Computed values

DFT-LDA predicts that the point defect S(i) (q = 0) in K2AgVS4 (C2/c) (32-atom cell, chemical potentials of the pure elements) (remark: doubtful: it includes the strain energy of another functional's geometry) has a defect formation energy of 0.3 eV.

r2SCAN+D3(BJ)-ATM predicts that Ag8In (I4/mmm) has a D(E) averaged from about 0.2 eV below to about 0.2 eV above EF of 0.258 states/eV per atom.

PET-OMat-S (machine-learned potential) gives the point defect V(Cs) (q = 0) in CsTe4 (P2_1/c) (supercell of 40 atoms, under cesium-rich conditions) a defect formation energy of 2.3 eV.

r2SCAN meta-GGA gives the point defect Cu(Ir) in Ti4IrAu (P4/mmm) (site fraction 1/4) a substitutional energy of 1.9 eV.